orthorhombic Ca₆Cu₂Al (Immm, #71) by r2SCAN meta-GGA → permittivity at 633 nm (ε1) -8.7, permittivity at 633 nm (ε2) 10